monoclinic HfO2 (space group P21/c), Hf-site Sn (SnHf), charge +1, spin 1/2, about C1 symmetry, nucleus: O with 1 Sn at 2.03 Å and 2 Hf at 2.05 to 2.15 Å, 2.73 Å from the atom with the most spin by HSE06 hybrid DFT → isotropic hyperfine parameter a for ¹⁷O -3.28 MHz, anisotropic ¹⁷O hyperfine coupling constant b (A∥ = a + 2b) -4.48 MHz, electric quadrupole interaction constant eQV_zz/h of O-17 -3.24 MHz, electric field gradient asymmetry parameter 0.26, spin-up minus spin-down electron count in the atom's Voronoi cell 0.022 electrons, net s-electron spin within the atom's projector augmented-wave sphere 0.001 electrons
the reaction CH2C(CH)CH2* + O* → CH2C(C)CH2* + OH* on Ru(10-11) by rev-vdW-DF2 (remark: this method missed its lab check) → energy barrier measured from the isolated adsorbed reactants 1.21 eV